Computed values

DFT (PBEsol) predicts that rhombohedral Au8 Ba3 Pt1 (R-3m) has a volume of 22.0 Å³/atom.
HSE06 hybrid DFT gives tetragonal Al2 Fe1 Ru1 (P4/mmm) (remark: doubtful) a volume of 13.1 Å³/atom.